DFT results

orthorhombic Pd$_3$TaTi$_2$Si$_3$ [#38], +3% shear deformation between [010] and [100]
functional: SCAN
computed band gap E$_g$: 0.00 eV